We ran DFT (r2SCAN) on a (11-20)-oriented surface of CdTe2Zn (space group P3m1, no. 156) (thickness t = 11.0 Å) and found that its E_vac − E_CBM is 3.48 eV.
We ran r2SCAN+rVV10 on a (010)-oriented surface of LaTaO4 (lanthanum orthotantalate) (space group P2/c, no. 13) (thickness t = 17.0 Å) and found that its E_vac − E_CBM is 2.67 eV.
We ran rev-vdW-DF2 on a sheet of HfZrSn2S8 (space group Pm) (1 layer) and found that its E_vac − E_CBM is 5.50 eV.
We ran DFT (PBEsol) on a (001)-oriented surface of NaSb (space group P21/c, no. 14) (thickness t = 5.5 Å) and found that its E_vac − E_CBM is 2.48 eV.
We ran RPBE on a (110)-oriented surface of rock-salt scandium mononitride (thickness t = 6.4 Å) and found that its E_vac − E_CBM is 2.31 eV.
We ran DFT (PBEsol) on a (10-10)-oriented surface of wurtzite cadmium(II) sulfide (space group P63mc, no. 186) (thickness t = 3.6 Å) and found that its E_vac − E_CBM is 3.77 eV. As measured, CdS (P63mc) has an electron affinity of 4.5 eV.
We ran PBE+D3(BJ) on a two-dimensional structure of monoclinic gallium(II) telluride (space group C2/m, no. 12) (thickness of 2 layers) and found that its E_vac − E_CBM is 3.67 eV.
We ran DFT (PBE) on a (010)-oriented surface of CdHgTe3Zn (space group Imm2, no. 44) (thickness t = 9.2 Å) and found that its E_vac − E_CBM is 4.07 eV.
We ran hybrid DFT (HSE06) on the (11-20) surface of hexagonal-diamond Ge (space group P63/mmc) (10.0 Å film, hydrogen-capped) and found that its E_vac − E_CBM is 3.15 eV.
When a (001)-oriented surface of KS2Sb (space group C2/c, no. 15) (thickness t = 8.9 Å) is calculated with DFT (r2SCAN), the E_vac − E_CBM is 3.16 eV.
We ran DFT (PBEsol) on a two-dimensional structure of WS2 (tungsten disulphide) and found that its E_vac − E_CBM is 3.80 eV.
We ran DFT (PBEsol) on a (010)-oriented surface of Ge2Sc2Se2Te3 (space group Cm, no. 8) (thickness t = 11.4 Å) and found that its E_vac − E_CBM is 3.96 eV.
When a (100)-oriented surface of AsGa2InP2 (space group Imm2, no. 44) (thickness t = 6.1 Å) is calculated with BLYP, the E_vac − E_CBM is 4.16 eV.
We ran DFT (LDA) on a two-dimensional structure of Hf2S2Se4Zr (space group Cm, no. 8) (thickness of 2 layers) and found that its E_vac − E_CBM is 5.46 eV.
When a (100)-oriented surface of CsAlBr4 (cesium aluminum bromide) (space group Pnma, no. 62) (thickness t = 12.6 Å) is calculated with hybrid DFT (HSE06), the E_vac − E_CBM is 2.10 eV.
We ran DFT (PBE) on a (0001) film of Al2O3 (about 9 Å thick, with Sc for the outermost Al) and found that its E_vac − E_CBM is 1.13 eV.